DFT results

MgHfN2 (P3m1); r²SCAN; incompressibility: 183 GPa
Ni9AuBi2 (P4/mmm); SevenNet-l3i5 (machine-learned potential); incompressibility: 159 GPa
ThSF2 (Pmmn); SevenNet-l3i5 (machine-learned potential); incompressibility: 119 GPa
Nb3Si2 (P4/mbm); GGA-PBEsol; incompressibility: 206 GPa
InGaAl2O6 (Cm); GGA-PBEsol; incompressibility: 107 GPa
In2SnC (P6_3/mmc); HISS; incompressibility: 83 GPa
MgRh2S4 (Fd-3m), fixed MnRh2S4 cell; vdW-DF2; incompressibility: 99 GPa
Mg5PbSSe5 (R3); GGA-PBEsol; incompressibility: 42 GPa